Computed values

Mn₅Pd₆Au intermetallic (space group Immm, #71)
functional: r2SCAN meta-GGA
plasma frequency: 3.19 eV
rms Fermi velocity: 5.69 ×10⁵ m/s
resistivity times mean free path: 29.5 ×10⁻¹⁶ Ω m²
lowest plasma frequency: 3.07 eV
highest plasma frequency: 3.26 eV
resistivity times mean free path along best axis: 26.6 ×10⁻¹⁶ Ω m²

calcium nickel silicide (Ca₂Ni₅Si₄) (space group Fmmm, #69)
functional: r2SCAN meta-GGA
plasma frequency: 3.50 eV
rms Fermi velocity: 3.40 ×10⁵ m/s
resistivity times mean free path: 14.7 ×10⁻¹⁶ Ω m²
lowest plasma frequency: 3.09 eV
highest plasma frequency: 3.97 eV
resistivity times mean free path along best axis: 12.5 ×10⁻¹⁶ Ω m²

barium bismuth iridium oxide (Ba₄BiIr₃O₁₂) (space group C2/m, #12)
functional: r2SCAN meta-GGA
plasma frequency: 0.36 eV
rms Fermi velocity: 0.68 ×10⁵ m/s
resistivity times mean free path: 297 ×10⁻¹⁶ Ω m²
lowest plasma frequency: 0.02 eV
highest plasma frequency: 0.55 eV
resistivity times mean free path along best axis: 139 ×10⁻¹⁶ Ω m²

LaZr3N4 (space group P63/mmc)
functional: r2SCAN meta-GGA
plasma frequency: 4.98 eV
rms Fermi velocity: 6.42 ×10⁵ m/s
resistivity times mean free path: 13.6 ×10⁻¹⁶ Ω m²
lowest plasma frequency: 4.83 eV
highest plasma frequency: 5.28 eV
resistivity times mean free path along best axis: 12.0 ×10⁻¹⁶ Ω m²

Ca₂Pt₅Ag₅ intermetallic (space group Pmmm, #47)
functional: r2SCAN meta-GGA
plasma frequency: 4.48 eV
rms Fermi velocity: 6.77 ×10⁵ m/s
resistivity times mean free path: 17.5 ×10⁻¹⁶ Ω m²
lowest plasma frequency: 4.12 eV
highest plasma frequency: 4.72 eV
resistivity times mean free path along best axis: 15.9 ×10⁻¹⁶ Ω m²

Mg₂Zr₂Pd₃ intermetallic (space group R3m, #160)
functional: r2SCAN meta-GGA
plasma frequency: 2.15 eV
rms Fermi velocity: 2.91 ×10⁵ m/s
resistivity times mean free path: 33.5 ×10⁻¹⁶ Ω m²
lowest plasma frequency: 2.09 eV
highest plasma frequency: 2.27 eV
resistivity times mean free path along best axis: 31.4 ×10⁻¹⁶ Ω m²

Sr₃Cu₄Sn₄ intermetallic (space group I4̄3m, #217)
functional: r2SCAN meta-GGA
plasma frequency: 3.59 eV
rms Fermi velocity: 5.33 ×10⁵ m/s
resistivity times mean free path: 21.4 ×10⁻¹⁶ Ω m²

Sc₆TiRh₅ intermetallic (space group Cmmm, #65)
functional: r2SCAN meta-GGA
plasma frequency: 2.99 eV
rms Fermi velocity: 3.91 ×10⁵ m/s
resistivity times mean free path: 23.2 ×10⁻¹⁶ Ω m²
lowest plasma frequency: 2.70 eV
highest plasma frequency: 3.17 eV
resistivity times mean free path along best axis: 20.7 ×10⁻¹⁶ Ω m²

KBeTiS3 (space group Cmcm)
functional: r2SCAN meta-GGA
plasma frequency: 0.31 eV
rms Fermi velocity: 1.00 ×10⁵ m/s
resistivity times mean free path: 600 ×10⁻¹⁶ Ω m²
lowest plasma frequency: 0.08 eV
highest plasma frequency: 0.47 eV
resistivity times mean free path along best axis: 283 ×10⁻¹⁶ Ω m²

Y5P4S (space group I4/m)
functional: r2SCAN meta-GGA
plasma frequency: 3.58 eV
rms Fermi velocity: 7.91 ×10⁵ m/s
resistivity times mean free path: 30.7 ×10⁻¹⁶ Ω m²
lowest plasma frequency: 3.50 eV
highest plasma frequency: 3.72 eV
resistivity times mean free path along best axis: 28.4 ×10⁻¹⁶ Ω m²

AlB2-type TbB₂
functional: r2SCAN meta-GGA
plasma frequency: 5.31 eV
rms Fermi velocity: 6.64 ×10⁵ m/s
resistivity times mean free path: 11.7 ×10⁻¹⁶ Ω m²
lowest plasma frequency: 4.81 eV
highest plasma frequency: 5.55 eV
resistivity times mean free path along best axis: 10.6 ×10⁻¹⁶ Ω m²

V₂MnRu intermetallic (space group Fm3̄m, #225)
functional: r2SCAN meta-GGA
plasma frequency: 4.53 eV
rms Fermi velocity: 3.76 ×10⁵ m/s
resistivity times mean free path: 9.49 ×10⁻¹⁶ Ω m²
spin polarisation of current: 27 %

yttrium iron silicide (YFe₁₀Si₂) (space group Immm, #71)
functional: r2SCAN meta-GGA
plasma frequency: 3.48 eV
rms Fermi velocity: 3.20 ×10⁵ m/s
resistivity times mean free path: 15.9 ×10⁻¹⁶ Ω m²
lowest plasma frequency: 3.27 eV
highest plasma frequency: 3.76 eV
resistivity times mean free path along best axis: 14.9 ×10⁻¹⁶ Ω m²

Pd₁₂SnBi₃ intermetallic (space group P4/mmm, #123)
functional: r2SCAN meta-GGA
plasma frequency: 3.58 eV
rms Fermi velocity: 3.37 ×10⁵ m/s
resistivity times mean free path: 15.2 ×10⁻¹⁶ Ω m²
lowest plasma frequency: 3.09 eV
highest plasma frequency: 3.80 eV
resistivity times mean free path along best axis: 13.2 ×10⁻¹⁶ Ω m²

YRh₂Au intermetallic (space group P4/mmm, #123)
functional: r2SCAN meta-GGA
plasma frequency: 4.92 eV
rms Fermi velocity: 4.58 ×10⁵ m/s
resistivity times mean free path: 9.97 ×10⁻¹⁶ Ω m²
lowest plasma frequency: 4.66 eV
highest plasma frequency: 5.04 eV
resistivity times mean free path along best axis: 9.30 ×10⁻¹⁶ Ω m²

Sr4MgRh3O12 (space group Im-3m)
functional: r2SCAN meta-GGA
plasma frequency: 2.50 eV
rms Fermi velocity: 3.12 ×10⁵ m/s
resistivity times mean free path: 34.0 ×10⁻¹⁶ Ω m²
spin polarisation of current: 54 %

Zn₂GaAl₂ intermetallic (space group C2/m, #12)
functional: r2SCAN meta-GGA
plasma frequency: 9.84 eV
rms Fermi velocity: 12.9 ×10⁵ m/s
resistivity times mean free path: 6.97 ×10⁻¹⁶ Ω m²
lowest plasma frequency: 8.65 eV
highest plasma frequency: 10.69 eV
resistivity times mean free path along best axis: 6.19 ×10⁻¹⁶ Ω m²

Ti₈Mo₂Mn intermetallic (space group C2/m, #12)
functional: r2SCAN meta-GGA
plasma frequency: 2.04 eV
rms Fermi velocity: 1.60 ×10⁵ m/s
resistivity times mean free path: 20.5 ×10⁻¹⁶ Ω m²
lowest plasma frequency: 1.81 eV
highest plasma frequency: 2.15 eV
resistivity times mean free path along best axis: 18.6 ×10⁻¹⁶ Ω m²

CaIr₄Zn₈ intermetallic (space group I4/mmm, #139)
functional: r2SCAN meta-GGA
plasma frequency: 5.68 eV
rms Fermi velocity: 7.89 ×10⁵ m/s
resistivity times mean free path: 12.6 ×10⁻¹⁶ Ω m²
lowest plasma frequency: 4.63 eV
highest plasma frequency: 6.14 eV
resistivity times mean free path along best axis: 11.1 ×10⁻¹⁶ Ω m²

silver titanium selenide (AgTi₃Se₆) (space group R3̄, #148)
functional: r2SCAN meta-GGA
plasma frequency: 2.21 eV
rms Fermi velocity: 3.04 ×10⁵ m/s
resistivity times mean free path: 32.3 ×10⁻¹⁶ Ω m²
lowest plasma frequency: 0.94 eV
highest plasma frequency: 2.62 eV
resistivity times mean free path along best axis: 23.0 ×10⁻¹⁶ Ω m²

rhodium iridium silicide (RhIr₃Si₄) (space group Pm, #6)
functional: r2SCAN meta-GGA
plasma frequency: 2.18 eV
rms Fermi velocity: 3.82 ×10⁵ m/s
resistivity times mean free path: 42.0 ×10⁻¹⁶ Ω m²
lowest plasma frequency: 1.26 eV
highest plasma frequency: 3.05 eV
resistivity times mean free path along best axis: 22.6 ×10⁻¹⁶ Ω m²

BaCa₅Mg₂ intermetallic (space group Immm, #71)
functional: r2SCAN meta-GGA
plasma frequency: 1.82 eV
rms Fermi velocity: 2.35 ×10⁵ m/s
resistivity times mean free path: 38.0 ×10⁻¹⁶ Ω m²
lowest plasma frequency: 1.60 eV
highest plasma frequency: 2.10 eV
resistivity times mean free path along best axis: 30.8 ×10⁻¹⁶ Ω m²

tungsten ruthenium boride (WRuB) (space group C2/m, #12)
functional: r2SCAN meta-GGA
plasma frequency: 4.84 eV
rms Fermi velocity: 4.66 ×10⁵ m/s
resistivity times mean free path: 10.3 ×10⁻¹⁶ Ω m²
lowest plasma frequency: 4.39 eV
highest plasma frequency: 5.17 eV
resistivity times mean free path along best axis: 8.51 ×10⁻¹⁶ Ω m²

Ir2Ga2Si (space group P-3m1)
functional: r2SCAN meta-GGA
plasma frequency: 5.93 eV
rms Fermi velocity: 7.36 ×10⁵ m/s
resistivity times mean free path: 10.8 ×10⁻¹⁶ Ω m²
lowest plasma frequency: 4.81 eV
highest plasma frequency: 6.41 eV
resistivity times mean free path along best axis: 9.46 ×10⁻¹⁶ Ω m²